formula, space group, case, theory, result
MgSnF6, R-3, -, M06-2X, theoretical minimum direct band gap 9.845 eV
RbAuS, Cmcm, on the lattice of CsAuS, r2SCAN meta-GGA, theoretical minimum direct band gap 2.406 eV
BeZnO2, I-42d, -, HSE06 hybrid DFT, theoretical minimum direct band gap 4.569 eV
Cs5H3F2, C2/m, +1.2% biaxial strain in the (001) plane, PBE0-1/3, theoretical minimum direct band gap 5.178 eV
GaAl2Sb3, Cmc2_1, -, HSE06 hybrid DFT, theoretical minimum direct band gap 1.223 eV
InAl5PAs5, Pmm2, at 8 GPa, DD-r2SCANH, theoretical minimum direct band gap 2.111 eV
CaZnSi2N4, I-4, -, B3PW91, theoretical minimum direct band gap 4.838 eV
CdIn2SiAs4, I-42m, -, HISS+SOC, theoretical minimum direct band gap 1.284 eV; hole effective mass (harmonic mean over directions) 0.172 m₀